Computed values

Sc5Pt4Zn(101) surface (#123), 13.0 Å thick by r2SCAN+rVV10 → work function 3.97 eV